Calculated properties

When the (11-20) surface plane of rhombohedral BaGe2Mg2Zn2 (space group No. 166) (4.5 Å thick) is calculated with PBEsol, the E_vac − E_VBM is 3.5 eV.
When the (100) surface plane of tetragonal hafnium germanate (space group No. 125) (7.6 Å thick) is calculated with PBEsol, the E_vac − E_VBM is 7.5 eV.
When the (11-20) surface plane of rhombohedral CuLuO2 (space group No. 166) (3.4 Å thick) is calculated with HSE06, the E_vac − E_VBM is 5.7 eV.
We ran r2SCAN on the (010) surface plane of monoclinic Pb2SeTe (space group No. 12) (11.1 Å thick) and found that its E_vac − E_VBM is 4.7 eV.
We ran HSE06 on the (001) surface plane of orthorhombic CdO2Rb2 (space group No. 60) (6.3 Å thick) and found that its E_vac − E_VBM is 2.7 eV.
When the (010) surface plane of monoclinic CdTe4Zn3 (space group No. 8) (10.9 Å thick) is calculated with HISS+SOC, the E_vac − E_VBM is 5.8 eV.
When Zn_Cd in a sheet of cadmium dibromide (1 of 12 replaced) is calculated with HSE06, the E_vac − E_VBM is 8.1 eV.
We ran r2SCAN+rVV10 on the (100) surface of ScAlTa2O8 (space group Cmmm) (9.7 Å film) and found that its E_vac − E_VBM is 6.3 eV.
We ran HISS on the (100) surface plane of tetragonal AlMg2NaS4 (space group No. 121) (6.0 Å thick) and found that its E_vac − E_VBM is 6.8 eV.
We ran PBEsol on the (11-20) surface plane of rhombohedral KO2Tl (space group No. 166) (6.9 Å thick) and found that its E_vac − E_VBM is 4.8 eV.
We ran r2SCAN on the (100) surface plane of tetragonal Cd2Hg2Se5Zn (space group No. 119) (8.5 Å thick) and found that its E_vac − E_VBM is 5.7 eV.
When a sheet of LiTlCl4 (space group C2/m) (1 layer) is calculated with optB86b-vdW, the E_vac − E_VBM is 8.2 eV.
We ran HSE06 on the (001) surface plane of scheelite-type strontium chromate(VI) (6.1 Å thick) and found that its E_vac − E_VBM is 8.1 eV.
When the (11-20) surface plane of rhombohedral AlGaP2 (space group No. 166) (3.8 Å thick) is calculated with PBEsol (remark: doubtful: this method may have relaxed the cell to another structure than the given one), the E_vac − E_VBM is 5.0 eV.
We ran LDA on S substituting for Te in a sheet of Zr3Se4Te2 (10% S) and found that its E_vac − E_VBM is 5.3 eV.
When the (11-20) surface plane of trigonal BaCl6InLi (space group No. 149) (13.1 Å thick) is calculated with r2SCAN, the E_vac − E_VBM is 7.5 eV.
When the (110) surface plane of β-plumbic oxide (7.1 Å thick) is calculated with HSE06, the E_vac − E_VBM is 8.7 eV.
We ran PBEsol on the (100) surface plane of tetragonal As2Ga4NP (space group No. 121) (5.3 Å thick) and found that its E_vac − E_VBM is 4.9 eV.
When a free-standing 2D crystal of monoclinic Br4MnPb (space group No. 10) (layer count 2) is calculated with r2SCAN+D3(BJ), the E_vac − E_VBM is 6.8 eV.
When a free-standing 2D crystal of trigonal hafnium molybdate (space group No. 164) (layer count 2) is calculated with LAK, the E_vac − E_VBM is 9.2 eV.
When the (010) surface plane of orthorhombic GaO2Tl (space group No. 46) (12.0 Å thick) is calculated with PBEsol, the E_vac − E_VBM is 4.9 eV.
We ran r2SCAN on a sheet of Hf2S3Te (space group C2/m) (4 layers) and found that its E_vac − E_VBM is 5.2 eV.
When the (010) surface of SnO (space group P212121) (13.6 Å film) is calculated with EV93, the E_vac − E_VBM is 4.3 eV. In experiments on SnO (P4/nmm), the ionisation energy is 4.65 eV (film, p-type, measured in air, photoelectron spectroscopy in air).
We ran HSE06 on a sheet of Ge8S3Se3Te2 (space group Cm) (1 layer) (remark: doubtful) and found that its E_vac − E_VBM is 4.9 eV.